Calculated properties

trigonal BaMg2P2 [P-3m1] | HSE06 | calculated Eg (direct): 2.50 eV | ρ: 3.29 g/cm^3 | formation energy ΔEcp relative to the most competing phases: -117 meV/atom
triclinic Hg3Na2S4 [P-1] | HSE06 | calculated Eg (direct): 3.04 eV
tetragonal AuCs2F5 [P4/mmm] | HSE06 | calculated Eg (direct): 2.26 eV
rhombohedral CoH6Lu [R-3m] | r2SCAN | calculated Eg (direct): 2.43 eV
orthorhombic GeNNaO [Pca21] | HSE06 | calculated Eg (direct): 4.61 eV
CsSrCuC4 [Cm] | HSE06 | calculated Eg (direct): 3.80 eV
C4O2S4 [P21/c] | HSE06+D3 | calculated Eg (direct): 2.35 eV | ρ: 2.10 g/cm^3
trigonal O6Tb2Te [P-31m] | HSE06 (remark: 4f levels left out) | calculated Eg (direct): 4.61 eV